First-principles data

r2SCAN molecular dynamics gives one impact of a neutral 5 eV Cl atom on uncovered Ru(0001) substrate (incident along the normal, on a line that passes 0.77 Å from Ru at the top and 1.30 Å from Ru 2.0 Å below the top, slab at 0 K, at the moment of the greatest force on the projectile) (remark: one trajectory, not a mean) a force acting on the projectile of 26.7 eV/Å, an internuclear distance between the projectile and the closest Ru atom of 1.70 angstrom and a projectile depth d below the host's uppermost atom (d < 0 above it) of -1.46 angstrom.
r2SCAN molecular dynamics predicts that one impact of a neutral 25 eV Br atom on Br/Si(100)-(2×1) (two Br per dimer, one on each atom) (incident along the normal, on a line that passes 0.93 Å from Br 2.1 Å above the top and 0.70 Å from Si at the top, slab at 0 K, at the moment of the greatest force on the projectile) (remark: one trajectory, not a mean) has a force acting on the projectile of 36.8 eV/Å, an internuclear distance between the projectile and the closest Br atom of 1.70 angstrom, a projectile depth d below the host's uppermost atom (d < 0 above it) of -3.33 angstrom and a kinetic energy of the projectile of 12.78 eV.
r2SCAN molecular dynamics gives one impact of a neutral 5 eV H atom on unsupported monolayer h-BN (incident along the normal, on a line that passes 0.71 Å from B at the top and 0.73 Å from N at the top, slab at 0 K, at the moment of the greatest force on the projectile) (remark: one trajectory, not a mean) a force acting on the projectile of 14.8 eV/Å, an internuclear distance between the projectile and the closest B atom of 0.95 angstrom, a projectile depth d below the host's uppermost atom (d < 0 above it) of -0.63 angstrom and a kinetic energy of the projectile of 0.11 eV.
r2SCAN molecular dynamics predicts that one impact of a neutral 25 eV Ar atom on α-cristobalite SiO2(101) with 4.9 single silanols per nm², after adding 2.5 HCl per nm² (incident along the normal, aimed at a point 0.1 Å from the highest Si atom, on a line that passes 1.16 Å from H 0.5 Å above the top and 0.81 Å from O 0.1 Å below the top, slab at 0 K, at the moment of the greatest force on the projectile) (remark: one trajectory, not a mean) has a force acting on the projectile of 20.8 eV/Å, an internuclear distance between the projectile and the closest O atom of 1.73 angstrom and a projectile depth d below the host's uppermost atom (d < 0 above it) of -1.08 angstrom.
r2SCAN molecular dynamics gives one impact of a neutral 5 eV H atom on uncovered MgO(100) substrate (incident along the normal, on a line that passes 1.09 Å from O at the top and 1.11 Å from Mg at the top, slab at 0 K, at the moment of the greatest force on the projectile) (remark: one trajectory, not a mean) a force acting on the projectile of 16.5 eV/Å, an internuclear distance between the projectile and the closest O atom of 0.78 angstrom and a projectile depth d below the host's uppermost atom (d < 0 above it) of -0.12 angstrom.
r2SCAN molecular dynamics predicts that one impact of a neutral 50 eV Kr atom on Cl-terminated Si0.5Ge0.5(100)-(2×1) (one Cl per dimer atom) (incident along the normal, on a line that passes 0.53 Å from Cl 2.0 Å above the top and 1.22 Å from Ge at the top, slab at 0 K, at the moment of the greatest force on the projectile) (remark: one trajectory, not a mean) has a force acting on the projectile of 46.2 eV/Å, an internuclear distance between the projectile and the closest Cl atom of 1.61 angstrom and a kinetic energy of the projectile of 24.77 eV.
r2SCAN molecular dynamics predicts that one impact of a neutral 25 eV Ne atom on single free layer of graphene (incident along the normal, aimed at a point 0.1 Å from the highest C atom, on a line that passes 0.10 Å from C at the top and 1.36 Å from C at the top, slab at 0 K, at the moment of the greatest force on the projectile) (remark: one trajectory, not a mean) has a force acting on the projectile of 37.0 eV/Å, an internuclear distance between the projectile and the closest C atom of 1.18 angstrom, a projectile depth d below the host's uppermost atom (d < 0 above it) of -0.91 angstrom and a kinetic energy of the projectile of 4.39 eV.